{"compound": "orthorhombic arsenic(III) oxide", "space_group": "Pna21", "method": "r²SCAN", "Fröhlich coupling α of the holes": 2.20, "binding of the holes' large polaron [meV]": 165.4, "electronic permittivity behind the polarons": 3.54, "static permittivity behind the polarons": 6.6, "mean energy of the longitudinal polar phonons [meV]": 73}